{"formula": "OsUB₄", "sg": "Cmmm, no. 65", "xc": "r²SCAN", "energy liberated by reaction with solid H2O [eV per molecule]": 1.69}